Calculated properties

BaSrZn2 [P4/mmm] | DFT (LDA) | density of states within about 0.2 eV of the Fermi energy: 0.482 states/eV per atom | ⟨v_F⟩: 6.383 10⁵ m/s
trigonal MgYAu₂Cd₂ [P3̄m1], +1% biaxial strain in the (0001) plane | r²SCAN+rVV10 | density of states within about 0.2 eV of the Fermi energy: 0.449 states/eV per atom | strain energy: 2.704 meV per atom | average in-plane stress (σ_xx + σ_yy)/2 (tensile > 0): 2.011 GPa
orthorhombic HfNiPtPd [Pmmm], on the lattice of HfRhPtPd | DFT (r2SCAN) | density of states within about 0.2 eV of the Fermi energy: 0.208 states/eV per atom | ⟨v_F⟩: 3.229 10⁵ m/s | maximum local spin moment: 0.000 μ_B | directionally averaged bare plasma frequency: 2.538 eV | product of resistivity and electron mean free path, averaged over directions: 47.94 10⁻¹⁶ Ω m²
tetragonal MnFe₂Co₃ [P4/mmm], -1.2% biaxial strain in the (110) plane | TM | density of states within about 0.2 eV of the Fermi energy: 0.301 states/eV per atom | spin polarization near E_F: 35.25 % | maximum local spin moment: 3.174 μ_B
trigonal Ge₂Bi₂O₅ [P3̄m1] | rVV10 | density of states within about 0.2 eV of the Fermi energy: 0.101 states/eV per atom
tetragonal VMnIn [I4mm] | DFT (LDA) | density of states within about 0.2 eV of the Fermi energy: 1.106 states/eV per atom | ⟨v_F⟩: 1.952 10⁵ m/s
rhombohedral BaIrCl₆ [R3̄m] | DFT (r2SCAN) | density of states within about 0.2 eV of the Fermi energy: 0.460 states/eV per atom | spin polarization near E_F: -92.64 % | maximum local spin moment: 0.523 μ_B
tetragonal ZrWGe₂Si₂ [P4mm] | MS-PBEl | density of states within about 0.2 eV of the Fermi energy: 0.289 states/eV per atom